1. Cl diffusion along the Σ13 (510)[001] symmetric tilt grain boundary in fcc Cu: RPBE (remark: the same calculation in r2SCAN missed its lab check) energy of the substitutional Cl above the most stable state of Cl there 0.28 eV, energy of the pair of substitutional Cl and a vacancy on Cu sites above the most stable state of Cl there 0.00 eV, energy of the Cl interstitial or interstitialcy above the most stable state of Cl there 0.45 eV
2. decomposition of AlH$_{3}$(N(CH$_{3}$)$_{3}$)* into AlH$_{2}$(N(CH$_{3}$)$_{3}$)* and H* on Mo(110) with a preadsorbed Al layer of 14.3 nm⁻², in-plane cell area 1.12 nm²: r2SCAN+rVV10//rev-vdW-DF2 (remark: the same calculation in rev-vdW-DF2 missed its lab check on clean surfaces' barriers) activation barrier from the adsorbed reactant 0.51 eV, energy of the transition state relative to the gas-phase reactant -1.63 eV, energy of the transition state less that on the clean surface, both relative to the gas 2.26 eV
3. monoclinic ZrO$_{2}$ (P2$_{1}$/c), Si$_{Zr}$-Cl$_{O}$ complex, charge 0, spin 1/2, on the O site with 3 Zr at a mean 2.09 Å, about C1 symmetry, nucleus: Zr with 7 O at 2.07 to 2.27 Å, 3.18 Å from the atom with the most spin: PBEsol on HSE06 geometries (remark: this charge is never the stable one) net spin on the atom (in its Voronoi cell) 0.157 electrons
4. Si$_{0.5}$Ge$_{0.5}$(100) slab with one Si-bound OH and one Ge-bound H per dimer, alternating between the two sides of the row, Cl atom (bonded to B; one of 3 alike) of intact adsorbed BCl3, coverage = 0.82/nm2: r2SCAN ΔSCF on r2SCAN+rVV10 geometries (remark: its lab check passed, but had no case like this; one random arrangement of the alloy) core-level Cl 2p3/2 binding energy (from the vacuum level of the adsorbate-free surface, calibrated to one measured line) 203.82 eV
5. gaseous Nb(CH3O)(CH3)3Cl: ωB97X-D3(BJ) dipole moment 4.54 D
6. gaseous NEtMe, name: ethylmethylaminyl radical: G0W0@ωB97X-D3(BJ)//ωB97X-D3(BJ) (remark: not checked against measurements) binding energy of occupied level 13 (counted from the highest, with levels of like energy grouped) 19.7 eV, binding energy of occupied level 14 (counted from the highest, with levels of like energy grouped) 21.7 eV, binding energy of occupied level 15 (counted from the highest, with levels of like energy grouped) 24.2 eV, binding energy of occupied level 16 (counted from the highest, with levels of like energy grouped) 27.5 eV, binding energy of occupied level 17 (counted from the highest, with levels of like energy grouped) 28.4 eV
7. Zr-substituted 2H-MoS$_{2}$ (P63/mmc, 12.5% of the Mo sublattice, 2.3×10²¹ dopants/cm³), layered bulk, periodic dopants (q = 0), undoped r2SCAN+rVV10 cell, w/o SOC: r2SCAN on r2SCAN+rVV10 geometries (remark: the same calculation in HSE06 missed its lab check) computed change in the band gap (undoped host with as many holes in jellium) 0.032 eV, optical effective mass (undoped host with as many holes in jellium) 1.11 m_e, unscreened plasma energy (undoped host with as many holes in jellium) 2.39 eV
8. Pt at the fcc Rh Σ5 (310)[001] symmetric tilt GB, replacing the most tightly squeezed rhodium atom, one solute atom for every 0.91 nm²: r²SCAN (remark: this method missed its lab check) segregation energy from a substitutional site in bulk Rh (negative if bound) 0.04 eV
9. H/InN(000-1), reaction AlCl3(g) + H* → AlCl2* + HCl(g) (exchange with a surface group; the molecule's Cl atom bonds to the surface group's H atom, and the rest of the molecule stays on the surface) at a surface N atom, 0.75 ML H coverage, 1.30 nm² surface cell: RPBE//r2SCAN+rVV10 (remark: not checked against measurements) activation barrier (from the adsorbed state) 2.63 eV, transition-state energy (relative to the separated reactants) 0.23 eV, reverse barrier (from an intermediate) 0.36 eV, overall barrier (largest rise from any state to a later one, desorption included) 2.63 eV
10. monoclinic HfO$_{2}$, Zr$_{Hf}$-Sc$_{Hf}$ complex, charge +1, spin 1, about C1 symmetry, nucleus: Zr with 7 O at 2.04 to 2.28 Å, part of the defect, 4.53 Å from the atom with the most spin: PBEsol on HSE06 geometries (remark: the isotropic part is numerically unsure by about 3 MHz; the isotropic part lacks core polarization) isotropic ⁹¹Zr hyperfine coupling a 1.36 MHz
11. cubic La$_{2}$O$_{3}$, Cl$_{i}$: HSE06 (remark: a lower state may be missing; a further charge may be stable; the guest may have taken a host atom's site; this method missed its lab check) lowest stable charge -1 e
12. rearranged NH$_{2}$/NH-functionalized a-Si$_{3}$N$_{4}$ surface, one impact of a neutral 50 eV Ar atom, impact at θ$_{i}$ = 75°, aimed 0.93 Å off H lying 0.8 Å below the top and 1.55 Å off N lying 1.4 Å below the top, slab held at 0 K, depths counted downward from the highest host atom, negative above it: r2SCAN molecular dynamics (remark: one trajectory, not a mean; a learned potential made the glass) gain in potential energy (at 22.6 fs) 6.96 eV, gain in potential energy (at 27.2 fs) 5.74 eV, gain in potential energy (at 54.4 fs) 4.35 eV, gain in potential energy (at 81.6 fs) 3.81 eV, gain in potential energy (at 108.7 fs) 4.37 eV, gain in potential energy (at 135.8 fs) 3.88 eV
13. reaction Ru(CH2CHCHCH2)(PhEt)* + O* → Ru(cyclo[C(CHCH3)CHCHCHCHCH])(CH2CHCHCH2)* + OH* on Ru(0001), PhEt: ethylbenzene: RPBE//rev-vdW-DF2 (remark: this method puts whole depositions too far uphill; a bond is so stretched that an adsorbate may be little more than its pieces; an adsorbate's ring lies on the surface, and has nearly left its metal) reaction energy (each species adsorbed separately) 0.35 eV
14. 3C-SiC, C$_{Si}$-B$_{Si}$ complex, 3C polytype, charge +1, Cs symmetry, local vibrational mode: the 2nd highest of 6, mostly of atoms other than the defect's C and B, in a phonon gap: r²SCAN (remark: its lab check passed, but had no case like this; the structure may be metastable in r2SCAN) isotope shift of the harmonic wavenumber (¹³C in place of ¹²C at the defect's C) -1.0 cm-1
15. TaN (P-62m), solute Bi atoms, chemical potentials bounded by the elemental phases or spontaneous vacancy formation, competing compounds not considered: RPBE on r2SCAN geometries (remark: the same calculation in r2SCAN missed its lab check; may not be converged with the cell's size; this route is in doubt) equilibrium activation energy of diffusion by Ta vacancies, from its most stable site (Ta-rich) 6.69 eV, equilibrium activation energy of diffusion by Ta vacancies, from its most stable site (N-rich) 4.73 eV
16. bixbyite In2O3 (Ia-3), Mg on In's site next to a vacancy of In, in its lowest form at each charge: HSE06 (remark: the pair may not be bound; the supercell may bias an open shell's anisotropy; a charge isn't stable at this strain; not checked against measurements) change in formation energy at +2% biaxial strain in the (001) plane in the most favourable orientation (charge -3, Fermi level at the valence band top) -322 meV
17. the reaction Hf(MeCp)2(NH2)* → Hf(MeCp)2(NH)* + H* on Hf/N-terminated HfN(100): r2SCAN+rVV10//rev-vdW-DF2 (remark: this method puts whole depositions too far uphill; an adsorbate's ring lies on the surface, and has nearly left its metal) reaction energy (each species adsorbed separately) -0.87 eV
18. Ti$_{3}$AlC–monoclinic HfO$_{2}$–Ti$_{3}$AlC junction with all three layers (001)-oriented, O atom (bonded to 1 Si at 1.63 Å, 1 Hf at 2.04 Å and 1 Ti at 2.07 Å; bonded to the added Si; 2.0 Å into the monoclinic HfO2(001) from the electrode's outer plane) at Si on Hf's site (2.9 Å into the monoclinic HfO2(001) from the electrode's outer plane) in a stack: r2SCAN ΔSCF (remark: atoms' shifts narrowly missed their lab check; one small model of the interface; the stack's own moments are left out; the oxide's binding energies are probably too high) core-level O 1s binding energy (from the Fermi level, calibrated to one measured line) 532.02 eV
19. clean W(110), surface W atom (bonded to 10 W, and to N and Sn of the adsorbate; 0.2 Å above the adsorbate-free surface's top heavy atom; one of 2 alike) beside intact adsorbed Sn(NMe2)4, coverage = 0.88/nm2: PBEsol ΔSCF on r2SCAN+rVV10 geometries (remark: its lab check passed, but had no case like this; at best metastable, as a reacted form is lower) core-level W 4f7/2 binding energy (from the Fermi level, calibrated to one measured line) 31.35 eV, core-level W 4f7/2 binding-energy shift (relative to the substrate's own line) -0.04 eV
20. bare Ta(110), ordered monolayer of the amine C10H6F17N (R-NH2 → RNH2*, R = 1H,1H,2H,2H-perfluorodecyl), 3.72 molecules per nm², 2 per cell: rev-vdW-DF2 (remark: this kind of calculation missed its lab check; such changes were mostly too negative) change in work function on coating -1.24 eV
21. aqueous conversion of [VCl2(OH)2(H2O)2]⁻ (octahedral, triplet) to [VCl2(OH)2(H2O)]⁻ (trigonal bipyramidal, triplet), balanced with H2O(l): r2SCAN-D4/SMD//B3LYP-D4 with no outer waters (remark: not checked against measurements) standard Gibbs energy change at 25 °C -8.8 kJ/mol
22. a single Zr adatom on Ni(100): RPBE (remark: the adatom is metastable, as it's lower once it enters or rearranges the surface) energy change on exchange with a surface atom -0.473 eV
23. Ge$_{4}$Se$_{3}$S (P-1), Co$_{i}$, ordered alloy: HSE06 (remark: a lower state may be missing; a charge may not be stable; this method missed its lab check on levels) zero phonon line (hole capture at charge 0) 1.11 eV, relaxation energy (hole capture at charge 0) 0.52 eV, mean phonon energy (hole capture at charge 0) 14 meV, lower bound on the Huang Rhys factor (hole capture at charge 0) 38.6, classical barrier to nonradiative capture (hole capture at charge 0) 0.16 eV, emission peak if radiative (hole capture at charge 0) 0.58 eV
24. reaction Al(CH3CH(CH2)CH3)3Cl* + Cu* → Al(CH3CH(CH2)CH3)2Cl* + Cu(CH3CH(CH2)CH3)* on Al/Cu-terminated η2-CuAl(001) (axes b < c < a): harmonic transition-state theory on rev-vdW-DF2 (remark: this method missed its lab check on barriers; only an estimate, as no saddle converged) log10 of the forward rate constant in s⁻¹ (200 °C, per site at unit coverages) 6.3, log10 of the forward rate constant in s⁻¹ (300 °C, per site at unit coverages) 7.5, log10 of the forward rate constant in s⁻¹ (400 °C, per site at unit coverages) 8.4, log10 of the backward rate constant in s⁻¹ (300 °C, per site at unit coverages) -0.8
25. free-standing wz-ZnO(10-10) (bulk space group P6_3mc, thickness of 6 cation layers), 2×1 cell, bare, doped with 2 N for O and 1 O vacancy per 34 Å² cell, dopants in the middle layers: PBEsol on r2SCAN+rVV10 geometries (remark: not checked against measurements; unsure, as the film's gap is nearly or fully closed in r2SCAN+rVV10) solution energy (taking up NH3 and giving off H2O) 2.549 eV per N, magnitude of the change on doping in the vacuum-level step 0.85 eV
26. gaseous InCl(NEt2), name: chloro(diethylamido)indium: G0W0@ωB97X-D3(BJ)//ωB97X-D3(BJ) (remark: not checked against measurements) binding energy of occupied level 25 (counted from the highest, with levels of like energy grouped) 23.7 eV, binding energy of occupied level 26 (counted from the highest, with levels of like energy grouped) 24.0 eV, binding energy of occupied level 27 (counted from the highest, with levels of like energy grouped) 24.0 eV, binding energy of occupied level 28 (counted from the highest, with levels of like energy grouped) 25.0 eV, binding energy of occupied level 29 (counted from the highest, with levels of like energy grouped) 28.0 eV, binding energy of occupied level 30 (counted from the highest, with levels of like energy grouped) 28.8 eV
27. α-cristobalite SiO$_{2}$(101) slab terminated by 2.4 Me3SiO and 2.4 OH groups per nm² of surface, C atom (in a molecule with no bond to the surface; bonded to 2 H, N and C; one of 4 alike) of intact adsorbed Zr(NEtMe)4, coverage = 0.61/nm2: PBEsol ΔSCF on r2SCAN+rVV10 geometries (remark: not checked against measurements; one of several forms of this termination) core-level C 1s binding-energy shift (relative to C bonded to 2 H, N and C in gaseous Zr(NEtMe)4) -0.64 eV
28. Si$_{3}$Ge (P-4m2) doped with antimony to 1.9×10²⁰ cm⁻³ (0.521% of the silicon sites), ordered alloy, periodic neutral dopants, site beside 2 Si and 2 Ge, undoped r2SCAN lattice, site symmetry mm2, no SOC: LAK on r2SCAN geometries (remark: the same calculation in HSE06 missed its lab check; another form is close in energy, and other methods may prefer it) computed change in the band gap (undoped host with as many electrons in jellium) 0.002 eV
29. Ni$_{3}$Si (Pm-3m), Ti$_{Ni}$, chemical potentials bounded by the elemental phases or spontaneous vacancy formation, competing compounds not considered: optB86b-vdW on r2SCAN geometries (remark: not checked against measurements) solution energy (Ni-rich, Ti from bulk Ti) -0.15 eV, solution energy (Si-rich, Ti from bulk Ti) -0.75 eV
30. amorphous InGaZnO$_{4}$ cooled from the melt at 3 K/ps, O atom (bonded to 1 In, 1 Ga and 1 Zn; 3.14 Å from the defect) at an O vacancy (charge +2; the missing O was bonded to 3 Ga; nearest metals Ga at 1.6 Å, Ga at 2.1 Å, Ga at 2.7 Å, Ga at 2.7 Å and In at 3.2 Å): r²SCAN (remark: not checked against measurements; a learned potential made the glass; includes a lasting rearrangement of the glass; without the cell's charged background, about 0.2 eV higher per unit of positive charge; with the core hole its sign may differ) initial-state O 1s binding-energy shift (relative to its element's mean in the defect-free film) 0.01 eV, initial-state O 1s binding-energy shift (relative to the same atom without the defect) -0.17 eV
31. unmodified AlN (10-10) surface, ordered monolayer of the phosphonic acid C11H25O4P (R-PO(OH)2 → RPO3H* + H*, R = 11-hydroxyundecyl, H* on a surface anion): optB88-vdW on rev-vdW-DF2 geometries (remark: this kind of calculation missed its lab check; at one density or more, protons moved, so the layer isn't quite the equation's product; at one density or more, the molecules pull a cation off the surface, and may etch it) packing density with the lowest energy per molecule (out of 2.59, 3.24 and 4.32) 3.24 molecules/nm²
32. gaseous GaFBr, name: bromofluorogallium: binary-encounter-Bethe (BEB) theory on Hartree-Fock orbitals with an ωB97M-V threshold (remark: this method missed its lab check) peak total electron-impact ionization cross section 7.43 Å²